Computed values

RhPS (P213), on the lattice of RhPSe by PBEsol+DMFT → largest lasting moment of a d shell in the paramagnet 0.000 μB, largest instantaneous moment of a d shell 1.189 μB
Cr1 Rb1 S2 (R3m, rhombohedral), ε$_{biax}$ = -1% in the (10$\bar{1}$0) plane by PBEsol+DMFT → largest lasting moment of a d shell in the paramagnet 3.146 μB, largest instantaneous moment of a d shell 3.345 μB
Co1 Si1 Ti1 (P4/nmm, tetragonal) by PBEsol+DMFT → largest lasting moment of a d shell in the paramagnet 0.165 μB, largest instantaneous moment of a d shell 1.625 μB, mass enhancement of the quasiparticles 1.256
Co2 Ge4 Mn1 Ru1 Sc2 (C222, orthorhombic) by PBEsol+DMFT (remark: not the ground state) → largest lasting moment of a d shell in the paramagnet 2.579 μB, largest instantaneous moment of a d shell 2.973 μB